Computed values

DFT (r2SCAN) gives the Sn-decorated Σ9 (114)[1-10] symmetric tilt grain boundary in fcc Ir (dopant on Ir site, 3.19 dopant atoms/nm²) (remark: a lower structure may exist) a shortest Sn-Sn distance of 2.72 Å, a shortest Sn-Ir distance of 2.75 Å, a Bader charge of the Sn solute of 0.88 e and an expansion normal to the boundary, relative to the clean one of 0.09 Å.